Calculations on the reaction MoOCl4 → MoOCl4* (with its Mo=O added across a bond of the surface's Si, which opens) on alpha-cristobalite SiO2(101) with 4.9 surface OCH3 sites/nm² (surface cell area 1.63 nm², p = 10 Pa) with transition-state theory on ωB97M-V//r2SCAN+rVV10 (remark: r2SCAN+rVV10 missed its lab check on sticking probabilities; the product can fall back, so it assumes a further step that takes 1 s; with estimated vibrations) yield a log10 of the net rate per site in s⁻¹ at 150 °C, ignoring competing reactions of -32.7, a log10 of the net rate per site in s⁻¹ at 250 °C, ignoring competing reactions of -26.9, a log10 of the net rate per site in s⁻¹ at 350 °C, ignoring competing reactions of -24.3 and a log10 of the net rate per site in s⁻¹ at 450 °C, ignoring competing reactions of -22.9. With transition-state theory on ωB97M-V//r2SCAN+rVV10, we obtain for H2 adsorbed on O-MoH(C5H5)2*-modified a-HfO2 (6.7 OH per square nanometre), the chemisorbed product of O-H* + MoCp2H2 → O-MoH(C5H5)2* + H2 (slab cell with a surface area of 1.19 nm²) (remark: not checked against measurements; one patch of a glass that a learned potential made; the reference surface relaxed to a lower form) a log10 of the rate constant for non-dissociative desorption in s⁻¹ at 150 °C of 12.8, a log10 of the rate constant for non-dissociative desorption in s⁻¹ at 250 °C of 12.9, a log10 of the rate constant for non-dissociative desorption in s⁻¹ at 350 °C of 13.0 and a log10 of the rate constant for non-dissociative desorption in s⁻¹ at 450 °C of 13.0. With optB88-vdW//r2SCAN+rVV10, we obtain for H2O adsorbed on a full inhibitor layer of 1,3-dimethylimidazol-2-ylidene (bound by IMe → C5H7N2* + ½ H2; 3.4 per nm²) on clean tungsten (110) surface (slab cell with a surface area of 1.48 nm²) (remark: r2SCAN+rVV10 missed its lab check on layers' densities and losses) an adsorption energy for molecular (undissociated) adsorption, negative if favorable of -0.38 eV. Calculations on the reaction MoCl5 → MoCl4* + Cl* at a full inhibitor layer of iodoethane (bound by EtI → C2H5* + I*; 1.7 per nm²), less one molecule per cell, on clean TiN(100) surface (slab cell with a surface area of 1.78 nm²) with optB88-vdW//r2SCAN+rVV10 (remark: not checked against measurements; its electronic state is in doubt; the inhibitors move aside, over an unknown barrier) yield an adsorbed-product state energy with respect to the isolated reactants of -5.89 eV. With transition-state theory on rev-vdW-DF2//r2SCAN+rVV10, we obtain for H2 adsorbed on a full inhibitor layer of isopropanol (bound by iPrOH → C3H7O* + ½ H2; 3.8 per nm²) on clean ruthenium (0001) surface (slab cell with a surface area of 1.57 nm²) (remark: r2SCAN+rVV10 missed its lab check on layers' densities and losses; the adsorbed molecule has a nearly broken bond) an Arrhenius activation energy of molecular desorption at 250 °C of 0.23 eV, a log10 of the rate constant for non-dissociative desorption in s⁻¹ at 150 °C of 12.1, a log10 of the rate constant for non-dissociative desorption in s⁻¹ at 250 °C of 12.6, a log10 of the rate constant for non-dissociative desorption in s⁻¹ at 350 °C of 12.9 and a log10 of the rate constant for non-dissociative desorption in s⁻¹ at 450 °C of 13.2. With transition-state theory on optB88-vdW//r2SCAN+rVV10, we obtain for the reaction Ir(MeCp)(chd) → Ir(chd)* + MeCp* (Ir(MeCp)(chd) = (1,3-cyclohexadiene)(methylcyclopentadienyl)iridium) at a full inhibitor layer of aniline (bound by aniline → C6H6N* + ½ H2; 5.4 per nm²), less one molecule per cell, on clean copper (111) surface (surface cell area 1.48 nm², p = 10 Pa) (remark: not checked against measurements; a surface atom is drawn up, over an unknown barrier; from a constrained structure, not a true saddle; the final products' energy is unknown; the inhibitors move aside, over an unknown barrier; with estimated vibrations) a log10 of the net rate per site in s⁻¹ at 150 °C, ignoring competing reactions of -27.0, a log10 of the net rate per site in s⁻¹ at 250 °C, ignoring competing reactions of -22.0 and a log10 of the net rate per site in s⁻¹ at 350 °C, ignoring competing reactions of -18.6.